Simulation summary

Pd<sub>3</sub>Co<sub>7</sub> (P3m1, trigonal), ε_[1-100] = -0.5%, uniaxial by PET-OMat-S (machine-learned potential) → strain energy per atom 0.227 meV/atom, uniaxial tensile stress (negative in compression) -1.168 GPa
Mo2Se3Te (P3m1), -3% biaxial strain in the (0001) plane, other dimensions held by PBE+D3(BJ) → strain energy per atom 26.96 meV/atom, average in-plane stress (tensile positive) -7.231 GPa
Zr<sub>2</sub>HfSr<sub>3</sub>O<sub>9</sub> (P4/mmm, tetragonal), ε_[001] = +1%, uniaxial by PET-OMat-S (machine-learned potential) → strain energy per atom 1.246 meV/atom, uniaxial tensile stress (negative in compression) 2.738 GPa
Fe5Co4Pd (P4/mmm), +2% biaxial strain in the (001) plane by CHGNet 0.3.0 (machine-learned potential) → strain energy per atom 1.218 meV/atom, average in-plane stress (tensile positive) 0.820 GPa
Ga2InBAs4 (Pm), +1.2% biaxial strain in the (001) plane by DFT-PBEsol → strain energy per atom 3.052 meV/atom, average in-plane stress (tensile positive) 1.849 GPa
monoclinic WO<sub>3</sub> (P2<sub>1</sub>/c, monoclinic), +4.5% (001) biaxial strain, out-of-plane dimension fixed by PET-OMat-S (machine-learned potential) (remark: doubtful) → strain energy per atom 56.72 meV/atom, average in-plane stress (tensile positive) 10.70 GPa
Ga<sub>2</sub>AlScN<sub>4</sub> (R3m, rhombohedral), biaxially strained by +1.6% in the (0001) plane by DFT-PBE → strain energy per atom 7.884 meV/atom, average in-plane stress (tensile positive) 7.951 GPa
W<sub>2</sub>GeSi<sub>3</sub> (I4<sub>1</sub>md, tetragonal), ε_[001] = -1%, uniaxial by DFT-r2SCAN → strain energy per atom 2.270 meV/atom, uniaxial tensile stress (negative in compression) -5.251 GPa
W2MoSi6 (C222), -0.5% biaxial strain in the (001) plane by PET-OMAD-S+D3(BJ) (machine-learned potential) → strain energy per atom 0.884 meV/atom, average in-plane stress (tensile positive) -2.244 GPa
Mn<sub>4</sub>Se<sub>3</sub>Te, sheet, uniaxial strain of -0.75% parallel to the shortest primitive vector by SevenNet-0 (machine-learned potential) → strain energy per atom 0.227 meV/atom, σ<sub>2D</sub> (uniaxial, tensile positive) -0.291 N/m
smithsonite (ZnCO3) (R-3c), -1.2% uniaxial strain along [0001] by PET-MAD-S 1.6 (machine-learned potential) → strain energy per atom 0.495 meV/atom, uniaxial tensile stress (negative in compression) -1.429 GPa
WS<sub>3</sub> (Pm-3m, cubic), biaxially strained by +1.5% in the (001) plane by DFT-r2SCAN (remark: doubtful) → strain energy per atom 7.883 meV/atom
zinc-blende InN, biaxially strained by +3% in the (111) plane by DFT-r2SCAN → strain energy per atom 22.83 meV/atom, average in-plane stress (tensile positive) 7.685 GPa
In<sub>2</sub>NSb (R3m, rhombohedral), +1.5% strain along the [11-20] axis, no transverse cell relaxation by PET-OMat-S (machine-learned potential) → strain energy per atom 0.833 meV/atom, uniaxial tensile stress (negative in compression) 0.724 GPa
In<sub>4</sub>NPAs<sub>2</sub> (Cm, monoclinic), biaxially strained by +1% in the (001) plane by PET-MAD-S 1.6 (machine-learned potential) → strain energy per atom 1.591 meV/atom, average in-plane stress (tensile positive) 1.036 GPa
NiZr<sub>6</sub>Te<sub>2</sub> (P-62m, hexagonal), biaxially strained by -1.6% in the (10-10) plane by SevenNet-l3i5 (machine-learned potential) → strain energy per atom 4.324 meV/atom, average in-plane stress (tensile positive) -2.062 GPa
SnZrS<sub>4</sub>, sheet, isotropic in-plane strain of -0.5% by DFT-PBE → strain energy per atom 0.534 meV/atom, average in-plane stress σ<sub>2D</sub> (+ tensile, − compressive) -0.409 N/m
NbTiZrN<sub>3</sub> (Imm2, orthorhombic), ε_[100] = -2.25%, uniaxial by PET-OMAD-S (machine-learned potential) → strain energy per atom 5.120 meV/atom, uniaxial tensile stress (negative in compression) -7.000 GPa
Mg2PtPd (Fm-3m), -0.5% uniaxial strain along [111] by SevenNet-l3i5 (machine-learned potential) → strain energy per atom 0.141 meV/atom, uniaxial tensile stress (negative in compression) -0.572 GPa
BiTlS<sub>2</sub> (R-3m, rhombohedral), biaxially strained by +1.5% in the (0001) plane by DFT-PBE → strain energy per atom 2.735 meV/atom, average in-plane stress (tensile positive) 1.057 GPa
Zn<sub>5</sub>S<sub>3</sub>Se<sub>2</sub> (R3m, rhombohedral), biaxially strained by +1.5% in the (10-10) plane by MACE-MPA-0 (machine-learned potential) → strain energy per atom 3.448 meV/atom, average in-plane stress (tensile positive) 1.685 GPa
ZnCd<sub>2</sub>S<sub>3</sub> (I-4m2, tetragonal), ε_[100] = +2%, uniaxial by MACE-MPA-0 (machine-learned potential) → strain energy per atom 1.651 meV/atom, uniaxial tensile stress (negative in compression) 1.083 GPa
Ca<sub>4</sub>PBiO (I4mm, tetragonal), biaxially strained by -0.5% in the (100) plane by PET-MAD-S 1.6 (machine-learned potential) → strain energy per atom 0.424 meV/atom, average in-plane stress (tensile positive) -0.558 GPa
Co2ZrSi6 (P-3m1), -1% biaxial strain in the (11-20) plane by PET-OMAD-S (machine-learned potential) → strain energy per atom 2.460 meV/atom, average in-plane stress (tensile positive) -2.801 GPa